First-principles data

OsInO$_{4}$ (space group No. 14) by HSE06 -> highest spin moment of any atom 0.565 μ_B
ordered AgInSe$_{0.5}$S$_{0.5}$Te (space group No. 5) by HSE06 -> theoretical band gap E$_{g}$ 1.08 eV
MgGa$_{4}$O$_{7}$ (space group No. 15), under 1.5 GPa by PBEsol (remark: without LO-TO splitting) -> highest Γ-point phonon frequency 780 1/cm
MgNiP (space group No. 187) by PBEsol -> direction-averaged ρλ 9.714 10⁻¹⁶ Ω m², product of resistivity and electron mean free path in the ab plane 8.812 10⁻¹⁶ Ω m², product of resistivity and electron mean free path along the c direction 12.21 10⁻¹⁶ Ω m², Voigt-Reuss-Hill Poisson ratio ν$_{VRH}$ 0.306, speed of sound (longitudinal, polycrystalline) 6.254 km/s, shear sound speed (polycrystalline) 3.305 km/s
ordered Nb$_{2}$Te$_{0.25}$S$_{0.75}$ (space group No. 107) by HSE06+D3(BJ) -> theoretical band gap E$_{g}$ 0.00 eV
MgAg$_{2}$Cu (space group No. 139), +2.4% (110) biaxial strain, out-of-plane dimension fixed by PET-OMAD-S (machine-learned potential) (remark: without LO-TO splitting) -> highest Γ-point phonon frequency 248 1/cm
V$_{2}$CuGa (space group No. 123) by rMS-RPBEl -> formation energy -0.18 eV/atom
Si$_{5}$C$_{3}$Sn$_{2}$ (space group No. 44) by r2SCAN -> average DOS within approximately ±0.4 eV of the Fermi level 0.235 states/eV per atom, ω$_{max}$(Γ) of the simulation cell 903.2 1/cm